V₂Te₂O₇F₂ (P1̄) / r2SCAN+U+rVV10 (remark: the magnetic order is undecided) / net magnetization: 0.15 μ_B/atom
RhGaSe₃ (R3m) / r2SCAN+rVV10 / net magnetization: 0.00 μ_B/atom
LiMgPt (F-43m) / r2SCAN meta-GGA / net magnetization: 0.00 μ_B/atom
Mo₆ThSe₂S₆ (P1̄) / r2SCAN meta-GGA / net magnetization: 0.00 μ_B/atom